Computed values

Formula	Case	Theory	Remark	BE of occupied level 7 (levels counted from the highest, degeneracies grouped) [eV]	BE of occupied level 8 (levels counted from the highest, degeneracies grouped) [eV]
gaseous Au(OH)	name: hydroxogold	G0W0@ωB97X-D3(BJ)//ωB97X-D3(BJ)	not checked against measurements	15.7	29.4